1. Na3Ba3As2P [#189]: r²SCAN+rVV10 electron occupation of the 5p subshell per barium atom 6.0, barycentre of the filled part of the Ba 5p band referenced to the valence band edge Ev -13.26 eV, electron occupation of the 4s subshell per arsenic atom 1.8, barycentre of the filled part of the As 4s band referenced to the valence band edge Ev -8.97 eV, electron occupation of the 4p subshell per arsenic atom 4.9, barycentre of the filled part of the As 4p band referenced to the valence band edge Ev -0.99 eV
2. La3Pt2Al4 [#12]: DFT (r2SCAN) electron occupation of the 5d subshell per lanthanum atom 2.1, mean energy of the filled lanthanum 5d states measured from the Fermi level -1.94 eV, electron occupation of the 4f subshell per lanthanum atom 0.1, mean energy of the filled lanthanum 4f states measured from the Fermi level -1.55 eV, electron occupation of the 5d subshell per platinum atom 9.0, mean energy of the filled platinum 5d states measured from the Fermi level -3.71 eV
3. NiPt [#187]: DFT (r2SCAN) electron occupation of the 3d subshell per nickel atom 8.8, mean energy of the filled nickel 3d states measured from the Fermi level -2.00 eV, electron occupation of the 5d subshell per platinum atom 9.0, mean energy of the filled platinum 5d states measured from the Fermi level -3.95 eV
4. Mg2Ru2Sn [P4/mbm]: DFT (r2SCAN) electron occupation of the 4d subshell per ruthenium atom 7.8, mean energy of the filled ruthenium 4d states measured from the Fermi level -2.09 eV, electron occupation of the 5s subshell per tin atom 1.4, mean energy of the filled tin 5s states measured from the Fermi level -8.12 eV, electron occupation of the 5p subshell per tin atom 3.0, mean energy of the filled tin 5p states measured from the Fermi level -3.41 eV